Calculated properties

HISS run on regular C-C bond with added 2 F near the interface of SiO2 on the polar faces of 4H-SiC (model 4), 1.1 Å from the SiO₂/4H-SiC(0001) Si-face interface (interface 1), on the 4H-SiC side (remark: one site in one model; shallow levels aren't counted; the passivant doesn't stay bonded at the defect; the defect moves or rebonds away from this site) finished: favoured charge state with the Fermi energy at the 4H-SiC VBM = 2 e, q(E_F = E_C), 4H-SiC = -2 e
HSE06 hybrid DFT run on Si dangling bond (backed by three C) with N in place of the Si near the interface of Al2O3 on 4H-SiC(0001), 0.9 Å from the Al₂O₃/4H-SiC(0001) Si-face interface (interface 1), on the 4H-SiC side (remark: one site in one model; shallow levels aren't counted) finished: favoured charge state with the Fermi energy at the 4H-SiC VBM = 1 e, q(E_F = E_C), 4H-SiC = -2 e